When trigonal AcPtGeO6 (P312, No. 149) is calculated with DFT-r2SCAN, the density of states at the Fermi level is 0.25 per eV per atom.

When C26H40P2 (P-1) is calculated with DFT-HSE06, the calculated VBM–CBM gap is 4.46 eV.